Calculated properties

| Crystal | Case | Theory | Remark | est. post-escape outward K.E. of Zn2Cl4 (recoil energy 9.182 eV) [eV] |
|---|---|---|---|---|
| bare wurtzite ZnO(10-10) after O → 2 Cl substitution at 4.5 nm⁻² | recoil ejection of ZnCl from the surface, kick along the outward normal to the group ZnCl as a whole with ligands that it shared with its neighbours, which has 1 Zn-O, 2 Zn-Cl and 1 Cl-Zn bonds to the surface and whose Zn lies 1.23 Å below the highest atom, 1.34 nm² cell at 0 K | r2SCAN molecular dynamics | not checked against measurements; may be off, as the trajectory didn't conserve energy well | 0.08 |